{"compound": "Sr6V4AsO15", "space_group": "R3m", "method": "DFT (r2SCAN)", "highest spin moment of any atom [Bohr magnetons]": 0.361}